{"compound": "Fe₇ZnAl₄", "space_group": "P3̄m1", "method": "DFT (r2SCAN)", "states at the Fermi level per eV per atom of its element (Fe 3d)": 0.53, "states at the Fermi level per eV per atom of its element (Zn 3d)": 0.018, "states at the Fermi level per eV per atom of its element (Al 3p)": 0.23}
{"compound": "SrCa₅", "space_group": "Cm", "method": "DFT (r2SCAN)", "states at the Fermi level per eV per atom of its element (Sr 4d)": 0.35, "states at the Fermi level per eV per atom of its element (Ca 3d)": 0.22}
{"compound": "Y2P", "space_group": "R-3m", "method": "r2SCAN+rVV10", "states at the Fermi level per eV per atom of its element (Y 4d)": 0.74, "states at the Fermi level per eV per atom of its element (P 3p)": 0.041}
{"compound": "Tl₂AgU₂S₆", "space_group": "C2/m", "method": "r2SCAN+rVV10", "states at the Fermi level per eV per atom of its element (Tl 6s)": 0.002, "states at the Fermi level per eV per atom of its element (Tl 6p)": 0.007, "states at the Fermi level per eV per atom of its element (Ag 4d)": 0.006, "states at the Fermi level per eV per atom of its element (U 6d)": 0.048, "states at the Fermi level per eV per atom of its element (U 5f)": 0.55, "states at the Fermi level per eV per atom of its element (S 3p)": 0.016}
{"compound": "SrY₃", "space_group": "P6̄m2", "method": "DFT (r2SCAN)", "states at the Fermi level per eV per atom of its element (Sr 4d)": 0.48, "states at the Fermi level per eV per atom of its element (Y 4d)": 0.78}
{"compound": "BaCaGa", "space_group": "C2/m", "method": "DFT (r2SCAN)", "states at the Fermi level per eV per atom of its element (Ba 5d)": 0.54, "states at the Fermi level per eV per atom of its element (Ca 3d)": 0.32, "states at the Fermi level per eV per atom of its element (Ga 4s)": 0.034, "states at the Fermi level per eV per atom of its element (Ga 4p)": 0.50}
{"compound": "Zr₄CS", "space_group": "C2/m", "method": "DFT (r2SCAN)", "states at the Fermi level per eV per atom of its element (Zr 4d)": 0.52, "states at the Fermi level per eV per atom of its element (C 2p)": 0.075, "states at the Fermi level per eV per atom of its element (S 3p)": 0.048}
{"compound": "Sr₂Al", "space_group": "C2/m", "method": "DFT (r2SCAN)", "states at the Fermi level per eV per atom of its element (Sr 4d)": 0.46, "states at the Fermi level per eV per atom of its element (Al 3p)": 0.37}
{"compound": "K₄Ce₃AgS₈", "space_group": "R3̄m", "method": "r2SCAN+rVV10", "states at the Fermi level per eV per atom of its element (Ag 4d)": 0.010, "states at the Fermi level per eV per atom of its element (Ce 5d)": 0.009, "states at the Fermi level per eV per atom of its element (Ce 4f)": 4.82, "states at the Fermi level per eV per atom of its element (S 3p)": 0.006}
{"compound": "YMn3Ni2", "space_group": "Amm2", "method": "DFT (r2SCAN)", "states at the Fermi level per eV per atom of its element (Y 4d)": 0.74, "states at the Fermi level per eV per atom of its element (Mn 3d)": 0.48, "states at the Fermi level per eV per atom of its element (Ni 3d)": 0.30}
{"compound": "CaLaCo", "space_group": "P3̄m1", "method": "DFT (r2SCAN)", "states at the Fermi level per eV per atom of its element (Ca 3d)": 0.50, "states at the Fermi level per eV per atom of its element (La 5d)": 0.71, "states at the Fermi level per eV per atom of its element (La 4f)": 0.057, "states at the Fermi level per eV per atom of its element (Co 3d)": 0.25}
{"compound": "CaLaY₂Co", "space_group": "P4/mmm", "method": "DFT (r2SCAN)", "states at the Fermi level per eV per atom of its element (Ca 3d)": 0.63, "states at the Fermi level per eV per atom of its element (La 5d)": 1.11, "states at the Fermi level per eV per atom of its element (La 4f)": 0.13, "states at the Fermi level per eV per atom of its element (Y 4d)": 1.11, "states at the Fermi level per eV per atom of its element (Co 3d)": 0.34}